Task: estimate the DFT (PBE) result for a (100)-oriented BaClBr surface (P4/nmm) (film thickness 4.9 Å).
Answer: surface energy 0.08 J/m^2